Computed values

When Ag₃Hg₂In₃Te₈ (P4̄, no. 81) is calculated with WC, the calculated energy separation between the highest filled and lowest empty states is 0.073 eV.